Computed values

At the r2SCAN shifted to the HSE06 gap level, Bi₂O₇Se (P1, No. 1) shows a refractive index at 589 nm nearly normal to the ac plane of 2.51, a refractive index for 589 nm light polarised at an angle of 8° to the a-axis of 2.55 and a refractive index at 589 nm nearly normal to the ab plane of 3.16.
At the r2SCAN level, FeCu₃Se₄ (Pmn2₁, No. 31) shows a ΔEf of -0.27 eV atom⁻¹.
According to r2SCAN, Au₂CaP₄ (Fddd, No. 70) has a plasma frequency ωp of 0.32 eV, a Fermi velocity vF (rms) of 2.10 ×10⁵ m/s, a smallest principal plasma frequency of 0.31 eV, a largest intraband plasma frequency of 0.33 eV and a resistivity × MFP along the best axis of 979 ×10⁻¹⁶ Ω m².
At the r2SCAN level, Sr2Co4GaSi3 (P4mm) shows a reflectance dip wavelength of 600 nm and a reflectance at the dip minimum of 39 %.
According to r2SCAN, TiAuIn (P63/mmc) has a fractional change in magnetic moment per fractional change in volume of 0.95 and a bulk modulus B of 112 GPa.
According to r2SCAN+rVV10 shifted to the HSE06 gap, AcHAt₂ (R3m, No. 160) has a long-wavelength index of refraction of 2.29, an electronic dielectric constant of 5.24, a refractive index n (λ = 589 nm) of 2.40, a birefringence in the long-wavelength limit of 0.029, a Δn at 589 nm of 0.030 and a νd of 16.
At the r2SCAN+rVV10 shifted to the HSE06 gap level, NpLa₂Cs₃Se₆ (C2/m, No. 12) shows a refractive index at 589 nm nearly normal to the ab plane of 2.27, an index of refraction at 30° to the b-axis for a wavelength of 589 nm of 2.43 and a refractive index for 589 nm light polarised at an angle of 30° to the a-axis of 2.56.
According to r2SCAN, Fe3PdAl4 (P2/m) has an average Bader volume per Fe atom of 17.4 Å3, an average Bader volume per Pd atom of 22.2 Å3 and an average Bader volume per Al atom of 7.5 Å3.